crystal; space group; system; theory; result
MnFe₃N₄; Fmm2, #42; -; M11-L; electronic density of states near the Fermi level (within about 0.4 eV) 0.493 states/eV per atom
AgSbH6; P4/mmm; P4/mmm order with 33% unlike pairs; MS2; electronic density of states near the Fermi level (within about 0.4 eV) 0.139 states/eV per atom
Ta2Nb2MoP5; P-6m2; -2.25% uniaxial strain along [11-20]; DFT-PBEsol; "electronic density of states near the Fermi level (within about 0.4 eV) 0.295 states/eV per atom; elastic strain energy 6.406 meV/atom; tension-positive uniaxial stress -5.843 GPa"
Nb2Mn3Rh; P63/mmc; -; r2SCAN-L; electronic density of states near the Fermi level (within about 0.4 eV) 1.089 states/eV per atom
YNi₇Al₄; Pm, #6; -; DFT-HSE06; electronic density of states near the Fermi level (within about 0.4 eV) 0.299 states/eV per atom
Sr2La2CoW2O12; R-3m; -; SOGGA; "electronic density of states near the Fermi level (within about 0.4 eV) 0.186 states/eV per atom; spin polarization near the Fermi level -95.04 %; maximum atom-resolved spin moment 2.544 μ_B"
Sb₄As₂SeS₂; P1̄, #2; C2/m site ordering; optB88-vdW; electronic density of states near the Fermi level (within about 0.4 eV) 0.186 states/eV per atom
C₄N₅S₃; P1̄, #2; under 3 GPa pressure; BEEF-vdW; electronic density of states near the Fermi level (within about 0.4 eV) 0.160 states/eV per atom
CoIrSb2O8; P-1; -; DFT (LDA); electronic density of states near the Fermi level (within about 0.4 eV) 0.501 states/eV per atom
ZrMo₂SnS₈; P2/m, #10; under 4 GPa pressure; r2SCAN+rVV10; electronic density of states near the Fermi level (within about 0.4 eV) 0.294 states/eV per atom
TaPt₄S₇Se₃; P3m1, #156; [11̄00], [0001] shear strain component = +6.75%; r2SCAN+rVV10; electronic density of states near the Fermi level (within about 0.4 eV) 0.208 states/eV per atom
Ta₂CoAl₃; P6₃/mmc, #194; -; DFT-r2SCAN; electronic density of states near the Fermi level (within about 0.4 eV) 0.659 states/eV per atom